First-principles data

crystal & space group & measured & functional & result \\
\hline
Cs$_3$NbSeTe$_3$ & R3m & - & GGA-PBEsol & atomic volume 44.8 Å3/atom \\
ZnTe & F-43m & band gap 2.25 eV (sphalerite, at Γ) & LDA & theoretical lowest direct band-gap energy E$_{dir}$ 1.345 eV \\